First-principles data

## TiGa3 (Pm-3m), (111) surface, 6.8 Å film
r2SCAN results
work function: 4.50 eV